When K2Na2MgZn3P4 in Fmm2 (uniaxial strain ∥ [100]: +2%) is calculated with MACE-MPA-0 (machine-learned potential), the lowest optical-branch frequency at the BZ center (negative for an imaginary mode) is 82.48 cm⁻¹. When V10CrMo in C2/m is calculated with HSE12s (remark: doubtful: it relaxed to a cell whose proportions differ from the given one's by over 8%), the N(E) within ~0.4 eV of E_F is 0.826 states/eV per atom. We ran r2SCAN+D4 on NaLi2Lu3S6 in C2/m and found that its enthalpy of formation is -2.17 eV atom⁻¹. We ran HSE06 on Ca3As2P in P-62m (+1.5% axial strain along [0001] at fixed cross-section) and found that its calculated energy band gap is 0.44 eV.